Task: estimate the PBEsol on HSE06 geometries result for the point defect Pt_Si in alpha-quartz O2Si (space group P3221, trigonal) (charge 0, spin 1, about C2 symmetry, nucleus: O with 2 Si at 1.60 to 1.61 Å, 3.99 Å from the atom with the most spin, mean of 2 alike).
Answer: ¹⁷O isotropic hyperfine coupling constant -1.17 MHz, anisotropic ¹⁷O hyperfine coupling constant b (A∥ = a + 2b) -1.41 MHz, ¹⁷O quadrupole coupling constant -4.88 MHz and Voronoi atomic spin population ρ 0.016 electrons

Q: What does r²SCAN on HSE06 geometries give for the point defect W_i in monoclinic HfO2 (space group P21/c, monoclinic) (charge -3, spin 1/2, about C1 symmetry, nucleus: O with 3 Hf at 2.01 to 2.15 Å, 3.14 Å from the atom with the most spin) (remark: this charge is never the stable one; in a test radical the isotropic part was over 25% off the all-electron value)?
A: The ¹⁷O isotropic hyperfine coupling constant is -19.8 MHz and the anisotropic ¹⁷O hyperfine coupling constant b (A∥ = a + 2b) is -5.80 MHz.